Computed values

Nb2Ru (P-3m1) by RPA@r2SCAN -> formation enthalpy -0.3 eV/atom
BaMg3O4 (Pm-3m) by mTASK (remark: doubtful) -> hole effective mass (harmonic mean over directions) 0.620 m_e
Gd3RbS6Tl2 (C2/m) by PET-OMat-S (machine-learned potential) -> transverse acoustic velocity vT in polycrystalline form 2.088 km s⁻¹, elastic Debye temperature θD 228.7 K
GaAuBi2 (R3m), at 3 GPa by DFT-PBEsol -> lowest Γ-point phonon frequency excluding acoustic modes (imaginary reported as negative) 18.77 cm^-1
Ti3C2N (I4/mmm) by DFT (r2SCAN) -> phonon-induced electrical resistivity parallel to the basal plane at room temperature 15.04 μΩ cm, ρph(300 K) along c 13.62 μΩ cm, λe-ph 0.406, electronic MFP λe (T = 300 K) 8.871 nm
Ca3O8Ta2 (C2/m) by DFT-PBEsol (remark: doubtful: two programs disagree under PBEsol) -> hole effective mass (harmonic mean over directions) 2.422 m_e
CuInTe2 (I-42d), ε = -3% along [100], all other strain components zero by DFT (r2SCAN) -> strain-induced change in total energy 5.888 meV/atom, uniaxial stress σ (positive in tension) -2.112 GPa
CdN2Si (I-42d), at 4 gigapascals by hybrid DFT (HSE06) -> computed min. direct gap 3.793 eV
BaGe2Rh2 (I4/mmm), lattice fixed to that of BaAg2Ge2 by hybrid DFT (HSE06) -> computed electronic band gap 0.0 eV
Co2SiGe2 (P-3m1), on the lattice of Co2GaGe2 by DFT (r2SCAN) -> ⟨dNN⟩ 2.362 Å, mean distance d_avg of the 6 nearest atoms from the Si site 2.437 Å
Na2HgSiS3Te (Cm), on the lattice of Ag2HgSiS3Te by DFT-PBEsol -> computed min. direct gap 1.115 eV
S2SnZn (R3m) by rev-vdW-DF2 -> formation enthalpy -0.6 eV/atom
Cd2Se4TeZn3 (R3m) by vdW-DF-cx -> computed electronic band gap 0.0 eV
ordered Rb1.5Na1.5As (R-3m) by hybrid DFT (HSE06) -> formation enthalpy -0.3 eV/atom
BiLa2PbZr2 (Imma) by rev-vdW-DF2 (remark: doubtful: it includes the strain energy of another functional's geometry) -> energy of mixing ΔE_mix (reference states: LaZrBi and LaZrPb, both in space group P4/nmm) -3.535 meV/atom
AlMgY2 (P4/mmm), lattice fixed to that of Y2ZnAl by optB88-vdW -> density of electronic states g(E) within roughly 0.2 eV on either side of the Fermi level 0.689 states/eV per atom, average band velocity magnitude at EF 2.828 10⁵ m/s